[B3LYP-D4/C-PCM] second transition state in the aqueous cleavage of the Ge-Ge bond of Ge(OH)-Ge at a corner of a ten-atom cage cut from germanium and capped with H, as on a (111) face (a cluster model of germanium) by F⁻, 3 further explicit waters, etchant at 1 mol/L, direct path with no adduct; at this point: H transfer: Ge–Ge_LG distance (LG: leaving group) = 4.099 Å, imaginary frequency magnitude = 1417 cm-1
[B3LYP-D4/C-PCM] the second intermediate in the aqueous cleavage of the Ge-Ge bond of Ge(GeH3)(OH)F-GeH3 (a cluster model of germanium) by HF2⁻, 3 further explicit waters, etchant at 1 mol/L, associative path; at this point: with the bond broken and a new group on the center: Ge–Ge_LG distance (LG: leaving group) = 4.142 Å
[B3LYP-D4/C-PCM] second transition state in the aqueous oxidation of the Ge-Ge bond of Ge(OH)3-GeH3 (a cluster model of germanium) by H2O2 with NH3, 3 further explicit waters, etchant at 1 mol/L, its parts already together, multistep oxidation; at this point: Ge-O forms, Ge-Ge breaks, O-O breaks and 2 H transfers: Ge–Ge_LG distance (LG: leaving group) = 2.605 Å, imaginary frequency magnitude = 509 cm-1
[B3LYP-D4/C-PCM] the second transition state in the aqueous oxidation of the Ge-Ge bond of GeH2(OH)-GeH3 (a cluster model of germanium) by ClO⁻, 3 further explicit waters, etchant at 1 mol/L, multistep oxidation; at this point: Ge-O forms, Ge-Ge breaks and O-Cl breaks: Ge–Ge_LG distance (LG: leaving group) = 2.578 Å, imaginary frequency magnitude = 414 cm-1
[B3LYP-D4/C-PCM] second transition state in the aqueous oxidation of the Ge-Ge bond of Ge(GeH3)(OH)2-GeH3 (a cluster model of germanium) by H2SO5, 3 further explicit waters, etchant at 1 mol/L, its parts already together, multistep oxidation; at this point: 2 Ge-O bonds form, Ge-Ge breaks, O-O breaks and 2 H transfers: Ge–Ge_LG distance (LG: leaving group) = 2.571 Å, imaginary frequency magnitude = 512 cm-1, Ge···O distance for the bond being formed = 3.090 Å, attack angle relative to the bond to the leaving group = 98 degrees